Calculated properties

We ran transition-state theory on r²SCAN+rVV10 on the reaction [C5H7O2]* + MoCl5 → Cl* + [C5H7O2]MoCl4* at a full inhibitor layer of acetylacetone (enol) (bound by Hacac + OH* → C5H7O2* + H2O; 3.6 per nm²), less one molecule per cell, on amorphous Al$_2$O$_3$ with 7.2 OH/nm² (1.11 nm² periodic slab, gas held at 10 Pa) (remark: not checked against measurements; an unconfirmed saddle; one patch of a glass that a learned potential made; the slab has a lower form; with estimated vibrations) and found that its log₁₀ of the Arrhenius prefactor for the surface reaction starting from the adsorbed state, in s⁻¹, at 400 °C is 12.0 and its common logarithm of the forward reaction rate coefficient (per second, from the adsorbed state) at 400 °C is 0.6.